Calculations on O$_{2}$* on Ir(111) at an EtCp precoverage of 1.2 nm⁻² (1.61 nm² cell) with r2SCAN+rVV10//rev-vdW-DF2 (remark: the same calculation in rev-vdW-DF2 missed its lab check on clean surfaces; the clean surface's cell may differ in width) yield a change in adsorption energy relative to the clean surface (positive = weaker binding) of -0.16 eV.
With r2SCAN+rVV10, we obtain for tetrakis(dimethylamido)hafnium adsorbed on a full inhibitor layer of 1-hexyne (bound by BuCCH → C6H9* + ½ H2; 5.4 per nm²), less one molecule per cell, on bare W(110) surface (1.48 nm² cell) (remark: not checked against measurements) a ΔE$_{ads}$ for the molecularly adsorbed state (negative = stable) of -0.59 eV.
With optB88-vdW//r2SCAN+rVV10, we obtain for the reaction O-H* + HfCp(NMe2)3 → O-Hf(C5H5)(NMe2)2* + HNMe2 (HfCp(NMe2)3 = (cyclopentadienyl)tris(dimethylamido)hafnium) at a full inhibitor layer of iodoethane (bound by EtI → C2H5* + I*; 1.7 per nm²), less one molecule per cell, on amorphous HfO2 with 6.7 OH per nm² (1.19 nm² cell) (remark: not checked against measurements; one patch of a glass that a learned potential made) an energy of the transition state with respect to the separated reactants of -1.04 eV, an activation barrier relative to the adsorbed state of 0.51 eV, a ΔE$_{TS}$ = E$_{TS}$(with inhibitor) − E$_{TS}$(without inhibitor), best site on each surface of 0.69 eV, a reaction energy with the products still adsorbed, referenced to the separated reactants of -1.43 eV and a ΔE$_{rxn}$ (separated reactants → separated products) of -1.14 eV.
With CCSD(T)//ωB97X-D3(BJ), we obtain for the gas-phase dissociative ionization e⁻ + SeMe(SMe) → Se(SMe)⁺ + CH3 + 2 e⁻ (remark: not checked against measurements; spin-contaminated) a thermodynamic threshold energy at 0 K of 10.73 eV.
Calculations on the aqueous conversion of [MoO2(C9H6NO)(OH)(H2O)] (distorted octahedral, singlet, ligand bound by 1 phenolic O and 1 ring N) to [MoO2(C9H6NO)(OH)] (trigonal bipyramidal, singlet, ligand bound by 1 phenolic O and 1 ring N) (balanced by liquid water; ligand, in any protonation state: 8-hydroxyquinolinate) with PBE0-D3(BJ)/SMD//B3LYP-D4 with no outer waters (remark: not checked against measurements) yield a change in standard Gibbs free energy at 25 °C of -2.5 kJ/mol.
With PBEsol, we obtain for hcp cadmium (r2SCAN structure) a specific Sharvin conductance, (0001) plane of 0.597 ×10¹⁵ S/m², a specific Sharvin conductance, (10$\bar{1}$0) plane of 0.589 ×10¹⁵ S/m², a specific Sharvin conductance, (11$\bar{2}$0) plane of 0.633 ×10¹⁵ S/m² and a specific Sharvin conductance, (10$\bar{1}$1) plane of 0.619 ×10¹⁵ S/m².
With PBEsol, we obtain for B2 YAu [Pm$\bar{3}$m] (r2SCAN structure) an average carrier speed at the Fermi level of 6.96 ×10⁵ m/s.
With harmonic transition-state theory on optB88-vdW//rev-vdW-DF2, we obtain for the reaction Ti(CH3)2Cp2* → Ti(cyclo[CCHCHCHCH])(CH3)2(Cp)* + H* on Al-terminated Al3Ti(110) precovered with 2.7 CH3CH(CH2)CH3 per nm² (1.87 nm² cell) (remark: the same calculation in rev-vdW-DF2 missed its lab check on clean surfaces' barriers; the program warned about an electronic state; an adsorbed state may be short-lived; it may split as it lands; the barrier may be too high, as the path starts above the reactants' lowest state; may be too fast, as any rise to the separated fragments isn't counted) a 200 °C forward rate constant, log10(k/s⁻¹) of -4.9, a 300 °C forward rate constant, log10(k/s⁻¹) of -1.9 and a 400 °C forward rate constant, log10(k/s⁻¹) of 0.2.
With PBEsol, we obtain for the band of the rock of CH3 bonded to N (the 3rd highest in wavenumber of 4 such; one mode per cell) at the reacting site after the step N-H* + SiMe3(NMe2) → N-SiMe2(NMe2)* + CH4 on β-Si$_{3}$N$_{4}$(0001) with 6.0 NH$_{2}$/nm² and 6.0 NH/nm² (1.5 nm² cell) (remark: not checked against measurements; the product may have lower forms) a per-cell infrared absorption intensity for light polarized normal to the surface of 0.0 km/mol.
With r2SCAN+rVV10, we obtain for a single Co adatom at a close-packed step of Cu(100) a distance to the nearest Cu atom at the step's foot of 2.39 Å, a Bader atomic charge at the step foot of 0.18 e and an absolute Hirshfeld spin magnetic moment at the base of the step of 2.08 Bohr magnetons.
Calculations on N on O's site next to Sn on Si's site in α-quartz SiO2 [P3221] (charge 0, spin 1/2, about C1 symmetry, nucleus: O with 2 Si at 1.62 Å, 2.79 Å from the atom with the most spin) with r2SCAN on HSE06 geometries yield an electric quadrupole interaction constant eQV_zz/h of O-17 of -4.87 MHz and a Voronoi spin population of the atom of 0.008 electrons.
With PBEsol, we obtain for S substituting for Ti at the coincidence interface of C54 TiSi2(001) with bcc Ta(110) (one solute atom per 1.18 nm², matched at 6:15 surface cells, rotated by 10.7°, Ta strained by 1.6% and 0.2%, with a the shortest axis and c the longest) (remark: the same calculation in r2SCAN missed its lab check; an idealized interface, with no sites tried inside the Ta; the conductor would break within itself first) a Rice-Wang ΔW$_{sep}$ per solute, solute retained on the cleaved TiSi$_{2}$ surface (< 0 embrittling) of -1.17 eV.